Computed values

PBEsol on HSE06 geometries predicts that a Zn-vacancy complex in diamond cubic elemental silicon (Fd-3m) (charge -2, spin 1, about C3v symmetry, nucleus: Si with 4 Si at 2.36 to 2.37 Å, 3.98 Å from the atom with the most spin, mean of 6 alike) (remark: rough, as it's sensitive to the k-mesh; the isotropic part lacks core polarization) has an isotropic hyperfine constant a(²⁹Si) of -7.86 MHz and a b(²⁹Si) (A∥ = a + 2b) of -1.50 MHz. PBEsol on HSE06 geometries gives a complex of a Si monovacancy and a P atom occupying a Si lattice site in 4H-carborundum (P6_3mc) (4H polytype, charge 0, spin 3/2, on the hexagonal site of Si and the quasi-cubic site of Si, about Cs symmetry, nucleus: Si with 4 C at 1.83 to 1.92 Å, 4.92 Å from the atom with the most spin, mean of 2 alike) (remark: the isotropic part lacks core polarization) an isotropic hyperfine constant a(²⁹Si) of 6.75 MHz and a b(²⁹Si) (A∥ = a + 2b) of 0.05 MHz. DFT-HSE06 predicts that a N atom occupying an O lattice site in α-quartz silicon dioxide (P3_221) (charge +1, spin 1, about C1 symmetry, nucleus: Si with 3 O at 1.58 to 1.59 Å and 1 N at 1.80 Å, 1.8 Å from the atom with the most spin) (remark: HSE06, which gave the structure, may spread the hole too far; the isotropic part lacks core polarization) has an isotropic hyperfine constant a(²⁹Si) of 22.7 MHz and a b(²⁹Si) (A∥ = a + 2b) of -0.70 MHz.